Calculated properties

[hybrid DFT (HSE06)] Si4GeSn3 (space group P2): lowest ω_opt(Γ) (< 0 if imaginary) = 61.47 cm^-1
[DFT (r2SCAN)] Fr₂AgBiBr₂Cl₄ (space group I4/mmm, No. 139): electron effective mass m* = 0.35 m_e
[PET-OMAD-S (machine-learned potential)] K₂AuH₅ (space group I4mm, No. 107): cell volume per atom = 16.8 A^3/atom
[TM] stannite-type Ag₂ZnSnS₄: calculated band gap = 0.47 eV
[OFR2] HfMoN₂ (space group Pmmn, No. 59): density of states within about 0.2 eV of the Fermi energy = 0.524 states/eV per atom
[DFT-PBEsol] Mg₂HgSSe₂ (space group P3m1, No. 156): cell volume per atom = 25.8 A^3/atom
[HSEsol] ordered SnSe₀.₆Te₀.₄ (space group C2/m, No. 12): calculated band gap = 0.00 eV
[rVV10] Ti2S2SeTe (space group P3m1): formation enthalpy = -1.16 eV/atom
[DFT (r2SCAN)] RbCdBiF₆ (space group P312, No. 149): electron effective mass m* = 1.14 m_e
[r2SCAN+D3(BJ)] Y₂SiBr₂ (space group R3̄m, No. 166): density = 4.254 g cm⁻³, mean nearest-neighbour distance = 2.889 angstrom, unit-cell edge length a = 4.098 angstrom, c-axis length = 29.45 angstrom, Si-site bond length averaged over the 6 nearest neighbours = 2.851 angstrom
[DFT (r2SCAN)] ordered Ga₀.₈Al₀.₂P₀.₈As₀.₂ (space group Imm2, No. 44): formation enthalpy = -0.55 eV/atom
[PET-OMat-S (machine-learned potential)] Ga₇P₅As₂ (space group R3m, No. 160) (remark: without LO-TO splitting): highest Γ-point phonon frequency = 367 cm^-1
[MS-B86bl] ZrW₂O₈ (space group P3̄m1, No. 164) (remark: doubtful: it includes the strain energy of another functional's geometry): formation enthalpy = -2.32 eV/atom
[HSE12s] TaW2MoP4 (space group Amm2): calculated band gap = 0.00 eV
[DFT (r2SCAN)] ordered ZnTe₀.₅Se₀.₅ (space group Cm, No. 8) (remark: without LO-TO splitting): highest Γ-point phonon frequency = 233 cm^-1
[hybrid DFT (HSE06)] Sn₂SiGe₃ (space group P3m1, No. 156): Θ_D (elastic) = 321.4 K